DFT-LDA predicts that VCu<sub>2</sub>LiS<sub>4</sub> (No. 111) (remark: doubtful) has an electron effective mass of 2.52 m_e.